First-principles data

| compound | space group | case | theory | remark | substitution energy [eV] |
|---|---|---|---|---|---|
| ZnAuTi$_4$ | P4/mmm, No. 123 | point defect W$_\text{Ti}$ (next to 8 Ti and 4 Zn), 1 of 16 replaced | HSE06 | - | 1.29 |
| NbGaO$_4$ | C2/m, No. 12 | point defect Se$_\text{O}$ (site 1 of 4), 1 of 24 replaced | MACE-MPA-0 (machine-learned potential) | - | 4.91 |
| GaCuMg$_2$S$_4$ | I$\bar{4}$2m, No. 121 | point defect Se$_\text{S}$, 1 of 16 replaced | LDA | doubtful: it includes the strain energy of another functional's geometry | 0.58 |
| D03 AlFe$_3$ | - | point defect Ir$_\text{Fe}$ (next to 8 Fe), 1 of 24 replaced | r²SCAN | - | -0.17 |